First-principles data

monoclinic Zn2Si5O12 [P2] by r²SCAN → V/N 13.4 Å^3/atom
tetragonal Fe5Al4Si [P4/mmm], (105) surface plane by RPBE (remark: on (105), next to Al and Fe) → dissociation barrier of adsorbed N2 (RPBE) 2.16 eV, dissociative adsorption barrier of gas-phase N2 (RPBE) 1.77 eV, DFT-RPBE energy of side-by-side N2 dissociation products 0.43 eV, N2 dissociation TS energy (RPBE) 1.77 eV
tetragonal Ba2CaLaRu2Ta2O12 [P4_2/nnm] by r²SCAN → E_form -2.78 eV atom⁻¹
tetragonal Ba4Sn3O10 [I4/mmm], (001) surface plane by r²SCAN → IP 3.92 eV